double perovskite Sr2CrTaO6, spins ferromagnetic
functional: r2SCAN meta-GGA
cell volume per atom: 12.3 A^3/atom